DFT results

compound  case  theory  remark  result
bare Pt(111)  ordered monolayer of the phosphonic acid C18H39O3P (R-PO(OH)2 → RPO3H* + ½ H2, R = octadecyl), 3.75 molecules per nm², 1 per cell  rev-vdW-DF2  this kind of calculation missed its lab check; such changes were mostly too negative  coating-induced work function change -1.78 eV
amorphous form of In2O3  O atom (bonded to 4 In at 2.12 to 2.24 Å), defect-free, quenched sample 6  LAK on r²SCAN geometries  such values missed their lab check; a learned potential made the glass; the sign means little, as η is near 1  ¹⁷O quadrupolar coupling constant C_Q 2.31 MHz